Computed values

| Compound | Symmetry | System | Method | Remark | Result |
|---|---|---|---|---|---|
| TiB2 | P6/mmm | vacancy-assisted Ag migration, substitutional on the Ti site, paired with a Ti vacancy, chemical potentials limited by the elemental phases or spontaneous vacancy formation, competing compounds neglected | RPBE on r2SCAN geometries | the same calculation in r2SCAN missed its lab check; may not be converged with the cell's size; diffusion in real samples may be far faster | activation energy of diffusion with equilibrium vacancies, Ti-rich 9.75 eV; activation energy of diffusion with equilibrium vacancies, B-rich 6.65 eV |
| ZrN | Fm-3m | vacancy-assisted Zn migration, substitutional on the N site, paired with a N vacancy, chemical potentials limited by the elemental phases or spontaneous vacancy formation, competing compounds neglected | r²SCAN | this method missed its lab check; diffusion in real samples may be far faster | activation energy of diffusion with equilibrium vacancies, Zr-rich 2.96 eV; activation energy of diffusion with equilibrium vacancies, N-rich 5.18 eV |